Simulation summary

crystal & space group & method & Ho 5d contribution to N(E_F) in states per eV per Ho atom & Fe 3d contribution to N(E_F) in states per eV per Fe atom & Ge 4s contribution to N(E_F) in states per eV per Ge atom & Ge 4p contribution to N(E_F) in states per eV per Ge atom \\
\hline
HoFeGe2 & #11 & r2SCAN & 0.47 & 0.80 & 0.030 & 0.21 \\